First-principles data

crystal, space group, system, functional, result, lab value
Ti4GaN2, P63/mmc, -, r2SCAN, density ρ 5.40 g/cm³; decomposition energy (negative if stable) 59 meV per atom; cohesive energy (E_coh) 5.79 eV per atom; total DOS at the Fermi energy 0.38 per eV per atom, -
monoclinic Cu2AlSe3 (copper aluminum selenide), "Cc, monoclinic", -, r2SCAN, density ρ 5.10 g/cm³; decomposition energy (negative if stable) -3 meV per atom; cohesive energy (E_coh) 3.73 eV per atom; total DOS at the Fermi energy 0.52 per eV per atom, -
tetragonal RbSmSe4 (rubidium samarium selenide), "P4/nbm, tetragonal", -, r2SCAN+rVV10, density ρ 5.35 g/cm³; decomposition energy (negative if stable) -17 meV per atom, -
BaZnCl4, I41/a, -, r2SCAN+rVV10, density ρ 3.48 g/cm³; decomposition energy (negative if stable) -2 meV per atom; cohesive energy (E_coh) 3.75 eV per atom, -
tetragonal BaCaCu2O4 (barium calcium copper oxide), "P4/mmm, tetragonal", -, r2SCAN+U, density ρ 5.74 g/cm³; decomposition energy (negative if stable) 36 meV per atom, -
wurtzite zinc telluride, "P63mc, hexagonal", -, r2SCAN+rVV10, density ρ 5.70 g/cm³; decomposition energy (negative if stable) 6 meV per atom; cohesive energy (E_coh) 2.62 eV per atom, "ZnTe (F-43m): cohesive energy 2.4 eV per atom; ZnTe (cubic, F-43m): density 5.72 g/cm³ (298 K)"
monoclinic InSbSe, "Pm, monoclinic", -, r2SCAN+rVV10, density ρ 5.23 g/cm³; decomposition energy (negative if stable) 29 meV per atom; cohesive energy (E_coh) 3.12 eV per atom, -
monoclinic Ba4Ga2O7 (barium gallium oxide), "P21/c, monoclinic", -, r2SCAN, density ρ 5.85 g/cm³; decomposition energy (negative if stable) -41 meV per atom; cohesive energy (E_coh) 5.25 eV per atom, -
TaTe3, Cmcm, -, rev-vdW-DF2, density ρ 8.81 g/cm³; decomposition energy (negative if stable) 1 meV per atom; total DOS at the Fermi energy 0.48 per eV per atom, -
tetragonal BaLaO (barium lanthanum oxide), "P4/nmm, tetragonal", -, r2SCAN, density ρ 4.14 g/cm³; cohesive energy (E_coh) 4.96 eV per atom; total DOS at the Fermi energy 0.60 per eV per atom, -
monoclinic Ir3Si5 (iridium silicide), "P21/c, monoclinic", -, r2SCAN, density ρ 10.07 g/cm³; decomposition energy (negative if stable) -48 meV per atom; cohesive energy (E_coh) 6.25 eV per atom, density 10.17 g/cm³ (monoclinic)
rhombohedral Hf5C4N, "R-3m, rhombohedral", -, r2SCAN, density ρ 12.84 g/cm³; decomposition energy (negative if stable) 12 meV per atom; cohesive energy (E_coh) 8.00 eV per atom; total DOS at the Fermi energy 0.15 per eV per atom, -
perovskite CaMoO3, -, -, r2SCAN+U+rVV10, density ρ 5.14 g/cm³; decomposition energy (negative if stable) 6 meV per atom, "density 5.171 g/cm³ (perovskite type, X-ray cell volume)"
tetragonal intermetallic Ni7Al, "I4/mmm, tetragonal", -, r2SCAN, density ρ 8.46 g/cm³; decomposition energy (negative if stable) 16 meV per atom; cohesive energy (E_coh) 4.72 eV per atom; total DOS at the Fermi energy 0.97 per eV per atom, -
orthorhombic intermetallic Y5Pd2Al3, "Cmcm, orthorhombic", -, r2SCAN, density ρ 5.07 g/cm³; decomposition energy (negative if stable) 62 meV per atom; cohesive energy (E_coh) 4.56 eV per atom; total DOS at the Fermi energy 0.65 per eV per atom, -
rhombohedral intermetallic Sr2PdGa, "R3m, rhombohedral", -, r2SCAN+rVV10, density ρ 4.38 g/cm³; decomposition energy (negative if stable) 23 meV per atom; cohesive energy (E_coh) 3.38 eV per atom; total DOS at the Fermi energy 0.88 per eV per atom, -
rock-salt RaSe, Fm-3m, -, r2SCAN+rVV10, density ρ 6.43 g/cm³; decomposition energy (negative if stable) -322 meV per atom; cohesive energy (E_coh) 4.44 eV per atom, density 6.43 g/cm³
tetragonal Dy5As4S, "I4/m, tetragonal", -, r2SCAN, density ρ 8.01 g/cm³; decomposition energy (negative if stable) -1 meV per atom; total DOS at the Fermi energy 0.18 per eV per atom, -
trigonal ordered Ge0.25Si0.75O2, "P3221, trigonal", -, r2SCAN, density ρ 3.07 g/cm³; decomposition energy (negative if stable) 22 meV per atom; cohesive energy (E_coh) 6.08 eV per atom, -
orthorhombic intermetallic Mn2CuAl3, "Cmmm, orthorhombic", non-spin-polarized, r2SCAN, density ρ 5.73 g/cm³; cohesive energy (E_coh) 3.58 eV per atom; total DOS at the Fermi energy 1.135 per eV per atom, -
monoclinic Ca3ZnO4 (calcium zinc oxide), "Cm, monoclinic", -, r2SCAN, density ρ 3.40 g/cm³; decomposition energy (negative if stable) 151 meV per atom; cohesive energy (E_coh) 5.06 eV per atom, -
V3Al2O, P4132, -, r2SCAN, density ρ 5.00 g/cm³; decomposition energy (negative if stable) 223 meV per atom; cohesive energy (E_coh) 4.91 eV per atom; total DOS at the Fermi energy 0.50 per eV per atom, -
Sr3Al3N5, P-1, -, r2SCAN, density ρ 4.27 g/cm³; decomposition energy (negative if stable) -3 meV per atom; cohesive energy (E_coh) 4.94 eV per atom, -
cubic rhodium triphosphide (RhP3), "Im-3, cubic", -, r2SCAN, density ρ 5.03 g/cm³; decomposition energy (negative if stable) -112 meV per atom; cohesive energy (E_coh) 4.57 eV per atom; total DOS at the Fermi energy 0.05 per eV per atom, "density 5.05 g/cm³ (skutterudite, 298 K, X-ray density)"